Computed values

We ran PBEsol on trigonal In$_2$Ga$_2$N$_3$As (P3m1, #156) (remark: without LO-TO splitting) and found that its highest zone-center phonon frequency is 616 cm-1.